Compound; Space group; Functional; Result
CoPdP; P4/nmm; r2SCAN meta-GGA; "plasma frequency 2.54 eV; root-mean-square Fermi velocity 3.68 ×10⁵ m/s; ρ0λ product 32.4 ×10⁻¹⁶ Ω m²; min. plasma freq. 2.50 eV; maximum plasma energy ħω_p 2.63 eV; product of resistivity and electron mean free path along the most favourable axis 32.1 ×10⁻¹⁶ Ω m²"
pyrochlore Dy2Sn2O7; -; r2SCAN meta-GGA; "Bader partial charge averaged over Dy sites 2.24 e; Bader partial charge averaged over Sn sites 2.58 e; Bader partial charge averaged over O sites -1.38 e"
GeSi2As3; C2/m; r²SCAN+rVV10 shifted to the HSE06 gap; "refractive index at 589 nm at 43° to the c axis 3.83; nb(589 nm) 3.84; refractive index for 589 nm light polarised at an angle of 27° to the a-axis 3.86"
Rb4SrNp3O12; Im-3m; r²SCAN+U; ΔEf -2.8 eV/atom
NaCl-type ErBi; -; r²SCAN+rVV10; "absorption cross section per particle volume (C_abs/V) for a small sphere immersed in water, 400 to 700 nm 11 μm²/μm³; absorption cross section per particle volume (C_abs/V) for a small sphere immersed in water, 700 to 1350 nm 3.8 μm²/μm³"
Ta3BC2; I4/mmm; r2SCAN meta-GGA; ΔEf -0.7 eV/atom
LiNi4Cd; F-43m; r2SCAN meta-GGA; site-resolved magnetic moment (Ni) 0.48 μB
Rb3FeO3; C2/m; r²SCAN+U; "hole effective mass along the b axis 7.9 m_0; hole effective mass along a direction 12° from [101] 13 m_0; hole effective mass along a direction 7° from [10−1] 40 m_0"